## Ca3Ag2Ge4 (calcium silver germanide) (space group C2/m, No. 12), (010) slab, 8.7 Å thick film
BEEF-vdW results
remark: doubtful: it includes the strain energy of another functional's geometry
specific surface energy: 0.74 J/m2

## Ti2CSb (space group P63/mmc, No. 194), (10-10) slab, 11.1 Å thick film
r2SCAN results
specific surface energy: 2.16 J/m2

## dihafnium sulfide (Hf2S) (space group P63/mmc, No. 194), (11-20) slab, 8.4 Å thick film
r2SCAN results
specific surface energy: 1.95 J/m2

## Ga2V2O7 (gallium vanadium oxide) (space group C2/m, No. 12), (010) slab, 12.8 Å thick film
LDA results
remark: doubtful: it includes the strain energy of another functional's geometry
specific surface energy: 1.22 J/m2

## Sc-Ru-Al compound Sc3Ru2Al (space group P4/mmm, No. 123), (101) slab, 12.3 Å thick film
HISS results
remark: doubtful: it includes the strain energy of another functional's geometry
specific surface energy: 2.19 J/m2

## BeCd2SeTe2 (space group Imm2, No. 44), (010) slab, 8.5 Å thick film
r2SCAN results
specific surface energy: 0.31 J/m2

## Fe3Al2B2 (iron aluminum boride) (space group Cmmm, No. 65), (110) slab, 5.7 Å thick film
optB88-vdW results
remark: doubtful: it includes the strain energy of another functional's geometry
specific surface energy: 2.88 J/m2

## BaCu2P2 (barium copper phosphide) (space group P4/nmm, No. 129), (100) slab, 6.3 Å thick film
r2SCAN results
specific surface energy: 0.75 J/m2

## Zr2Ni2GeSb (space group I-42d), (110) surface, 6.3 Å film
HSE06 results
remark: doubtful: it includes the strain energy of another functional's geometry
specific surface energy: 1.71 J/m2

## Sn5SSe4 (space group C2/m, No. 12), (100) slab, 12.1 Å thick film
r2SCAN results
remark: doubtful: the cell, or its vacuum, may be too small for this result
specific surface energy: 0.11 J/m2

## Rh-Co compound Rh4Co (space group C2/m, No. 12), (001) slab, 11.2 Å thick film
PBEsol results
specific surface energy: 2.71 J/m2

## Cs2KCrBr6 (space group Fm-3m), (110) surface, 7.9 Å film
SevenNet-0 (machine-learned potential) results
specific surface energy: 0.11 J/m2